DFT results

crystal; space group; functional; formation energy [eV/atom]
monoclinic Ga₂AlIn₃P₃As₃; Cm, no. 8; PET-OMAD-S (machine-learned potential); -0.25